Simulation summary

Task: estimate the rVV10 result for P2SSe2 (space group R-3m).
Answer: lowest zone-center optical phonon frequency (negative if imaginary) -89.63 cm^-1

Q: What does SCAN give for WAu3 (space group Pmmm) (remark: doubtful: it includes the strain energy of another functional's geometry)?
A: The formation enthalpy is 0.34 eV per atom.

Task: estimate the HSE06 result for MoVC (space group Cmmm) (remark: doubtful: it includes the strain energy of another functional's geometry).
Answer: formation enthalpy -0.29 eV per atom

Q: What does r²SCAN give for YScInN3 (space group P3m1) (-3% biaxial strain in the (0001) plane)?
A: The a-axis length is 3.240 angstrom, the lattice constant c is 8.147 angstrom, the ρ is 6.519 g cm⁻³, the mean nearest-neighbor separation is 2.288 angstrom, the minimum first-shell coordination distance d_min of Sc is 2.240 angstrom and the d_max from Sc to its first coordination shell is 2.287 angstrom.

Q: What does GGA-PBEsol give for Mg2AgInSe4 (space group I-42m) (biaxial ε∥ = +1.5%, (100) plane)?
A: The calculated Eg (direct) is 0.983 eV.

Task: estimate the SevenNet-0 (machine-learned potential) result for Na4Ta3NbO12 (space group Im-3m).
Answer: volume per atom 12.7 Å^3/atom

Q: What does BEEF-vdW give for Mg3PtPd2 (space group P4/mmm)?
A: The calculated band-gap energy is 0.00 eV.

Q: What does G0W0+BSE give for SbInF6 (space group R-3)?
A: The Eb^exc of the direct-exciton ground state is 1.060 eV, the optical gap (lowest bright exciton) is 4.888 eV and the real part of the complex refractive index at 589 nm with excitonic effects is 1.708.

Task: estimate the HSEsol result for Ir2MgGa (space group Fm-3m).
Answer: electronic DOS in a window of about ±0.2 eV centered on the Fermi energy 0.189 states/eV per atom and average Fermi velocity 12.87 10⁵ m/s

Task: estimate the MACE-MPA-0 (machine-learned potential) result for Ru2Ga3 (space group I4/mmm) (+0.75% uniaxial deformation along [100]).
Answer: lowest zone-center optical phonon frequency (negative if imaginary) 95.28 cm^-1

Q: What does PET-MAD-S 1.6 (machine-learned potential) give for CsNaIn2Si2 (space group P4mm) (remark: without LO-TO splitting)?
A: The highest-frequency Γ mode without LO–TO splitting is 263 cm^-1.

Q: What does GGA-PBEsol give for V2IrC (space group R3m)?
A: The elastic stiffness constant C13 is 173.2 GPa, the elastic stiffness constant C33 is 582.4 GPa, the elastic stiffness constant C44 is 139.3 GPa, the polycrystalline Poisson's ratio ν (Hill average) is 0.271, the longitudinal wave velocity of the polycrystalline aggregate is 6.698 km s⁻¹ and the vt (polycrystal) is 3.754 km s⁻¹.

Task: estimate the r2SCAN+SOC result for Zr6Al2GaC3 (space group C2/m) (biaxial ε∥ = -2%, (001) plane).
Answer: volume per atom 16.7 Å^3/atom

Task: estimate the GGA-PBEsol result for LaAuZnAl2 (space group I-4m2).
Answer: formation enthalpy -0.57 eV per atom

Task: estimate the LDA (VWN) result for Au4AgIn (space group C2/m).
Answer: calculated band-gap energy 0.00 eV

Task: estimate the r²SCAN result for PtNi2Ga (space group I-4m2).
Answer: electronic DOS in a window of about ±0.2 eV centered on the Fermi energy 0.971 states/eV per atom, average Fermi velocity 2.632 10⁵ m/s, spin polarisation of the electronic states near the Fermi level -69.60 % and largest atomic spin magnetic moment 0.601 Bohr magnetons

Task: estimate the HSE12s result for Ti3SnO8 (space group Immm).
Answer: maximum phonon frequency at Γ (simulation cell) 839.0 cm^-1

Task: estimate the GGA-PBEsol result for CsSnH (space group Ama2) (+2.25% shear, axes [010] and [100]).
Answer: calculated Eg (direct) 0.738 eV

Task: estimate the AM05 result for Hf2SSeTe2 (space group Imm2).
Answer: volume per atom 27.7 Å^3/atom

Task: estimate the EAM (force field) result for Ti3Ni2Ag3 (space group P-62m).
Answer: Voigt–Reuss–Hill shear modulus 37.63 GPa, Hill Young's modulus EH 101.6 GPa, elastic stiffness constant C11 157.0 GPa, elastic stiffness constant C12 89.70 GPa, elastic stiffness constant C13 89.07 GPa and elastic stiffness constant C33 162.4 GPa

Task: estimate the MGGAC result for In5Al2As4Bi3 (space group R3m) (at the lattice parameters of In5Al2As4Sb3).
Answer: electronic DOS in a window of about ±0.4 eV centered on the Fermi energy 0.035 states/eV per atom

Q: What does WC give for NbZrCN (space group R3m)?
A: The calculated band-gap energy is 0.00 eV.

Q: What does HSE06 give for Li2GeMoN4 (space group I-4)?
A: The calculated band-gap energy is 2.84 eV.

Q: What does r²SCAN give for ordered Hf0.5Zr0.5Ge (space group R-3m)?
A: The ρ is 8.543 g cm⁻³, the mean nearest-neighbor separation is 2.716 angstrom, the a-axis length is 3.851 angstrom, the lattice constant c is 18.84 angstrom and the average Zr-site bond length (6 nearest neighbors) is 2.733 angstrom.